Simulation summary

| compound | system | method | remark | elastic tensor component C$_{44}$ [GPa] | elastic tensor component C$_{55}$ [GPa] | elastic tensor component C$_{66}$ [GPa] |
|---|---|---|---|---|---|---|
| polar orthorhombic (Pca21) Hf0.75Zr0.25O2 with Gd on 12.5% of the cation sites and compensating vacancies on 3.12% of the O sites | stress-free, one quasi-random Hf21Zr7Gd4O62 cell, single domain, axis 1 the long one and 3 along the polarization as counted from fluorite | r2SCAN+rVV10 | not checked against measurements | 78 | 63 | 102 |
| polar orthorhombic (Pca21) Hf$_{0.5}$Zr$_{0.5}$O$_{2}$ with Ho on 18.8% of the cation sites and compensating vacancies on 4.69% of the O sites | zero stress, single Hf$_{13}$Zr$_{13}$Ho$_{6}$O$_{61}$ SQS, single domain, axis 1 ∥ long axis, axis 3 ∥ P (fluorite reference) | DFT-LDA | not checked against measurements; the polar phase is strongly distorted; a more distorted form of the stress-free polar phase is lower | 57 | 59 | 78 |
| polar orthorhombic (Pca21) HfO$_{2}$ with Nd on 6.25% of the cation sites and compensating vacancies on 1.56% of the O sites | (001) film, 0% biaxial strain, Hf$_{30}$Nd$_{2}$O$_{63}$ SQS cell, single domain, axis 1 = long axis, axis 3 ∥ P (fluorite reference) | DFT-LDA | not checked against measurements | 90 | 88 | 124 |
| polar orthorhombic (Pca21) Hf$_{0.5}$Zr$_{0.5}$O$_{2}$ with Mg on 6.25% of the cation sites and Nb on 12.5% of the cation sites | zero stress, single Hf$_{13}$Zr$_{13}$Nb$_{4}$Mg$_{2}$O$_{64}$ SQS, single domain, axis 1 ∥ long axis, axis 3 ∥ P (fluorite reference) | r2SCAN+rVV10 | not checked against measurements | 85 | 84 | 122 |
| polar orthorhombic (Pca21) ZrO$_{2}$ with Ga on 9.38% of the cation sites and V on 9.38% of the cation sites | zero stress, single Zr$_{26}$Ga$_{3}$V$_{3}$O$_{64}$ SQS, single domain, axis 1 ∥ long axis, axis 3 ∥ P (fluorite reference) | r2SCAN+rVV10 | not checked against measurements; the polar phase is strongly distorted | 69 | 40 | 74 |
| polar orthorhombic (Pca21) ZrO$_{2}$ with Nd on 6.25% of the cation sites and compensating vacancies on 1.56% of the O sites | (001) film, -2% biaxial strain, Zr$_{30}$Nd$_{2}$O$_{63}$ SQS cell, single domain, axis 1 = long axis, axis 3 ∥ P (fluorite reference) | r2SCAN+rVV10 | not checked against measurements | 83 | 85 | 125 |